Computed values

Formula, Space group, System, lab value, Theory, Remark, Result
R8 Si, -, ε_biax = +1% in the (0001) plane, -, PET-MAD-S 1.6 (machine-learned potential), -, elastic strain energy 2.115 meV/atom; half-trace of the in-plane stress tensor (compression negative) 1.883 GPa
MnTe, #194, -, "MnTe (NiAs type, P63/mmc): ordered moment 5 μB (for Mn)", LDA, -, mean magnitude of the group velocity on the Fermi surface 2.802 10⁵ m/s; spin polarisation of the electronic states near the Fermi level -25.82 %; maximum spin magnetic moment on a single atom 1.813 Bohr magnetons
MnMgF4, #65, "under uniaxial strain of +3% in the [010] direction, other dimensions fixed", -, HSE06, -, maximum spin magnetic moment on a single atom 4.653 Bohr magnetons
Fe2AsBr, #166, at the lattice parameters of Fe2PBr, -, PBEsol, -, mean magnitude of the group velocity on the Fermi surface 1.461 10⁵ m/s; maximum spin magnetic moment on a single atom 1.015 Bohr magnetons
V2BiTaO10, #6, at the lattice parameters of TaNbV2O10, -, HSE06, -, calculated bandgap 1.35 eV
SnSSe, #164, ε_biax = -0.8% in the (0001) plane, -, vdW-DF-cx, -, elastic strain energy 1.158 meV/atom; half-trace of the in-plane stress tensor (compression negative) -0.969 GPa
Cu2Sc, #139, -, -, PW91, without LO-TO splitting, top zone-centre optical mode 255 cm-1
Al2GaPAs2, #8, ε_biax = -1.5% in the (001) plane, -, r²SCAN, -, harmonic average of the effective mass of holes over crystal directions 0.261 m₀